With a mean-field microkinetic model on rev-vdW-DF2 (worse than guessing on published processes), we obtain for the thermal ALD cycle PtF₆ / purge / N₂H₄ / purge for Pt on Pt(111) (doses: 10 Pa for 2 s then 100 Pa for 10 s, with 5 s purges) (remark: this model missed its lab check; by-products leave only because the model's crowding weakens their binding; self-limited growth) a net areal density of Pt atoms added per cycle at 100 °C of 3.2 atoms/nm².